Mg2GeO4(111) [Fd-3m] with a Cd(0001) [P63/mmc] overlayer by r²SCAN+rVV10 (remark: this method failed a lab check: work of separation) → work of separation 1.21 J/m²
InP(110) [F-43m] with a CdSnP2(110) [I-42d] overlayer by r²SCAN+rVV10 → work of separation 1.63 J/m², shortest distance across 2.52 Å, interface dipole 0.04 eV
MgSc2S4(110) [Fd-3m]/CdS(110) [F-43m] heterostructure by r²SCAN+rVV10 with HSE06 band edges → valence offset (film less substrate) 0.38 eV, conduction offset (film less substrate) 0.88 eV
I4/mmm La2BiO2(101) on Pbcn Mo2C(101) by r²SCAN+rVV10 → work of separation 2.49 J/m², shortest distance across 1.98 Å, contact potential -0.89 eV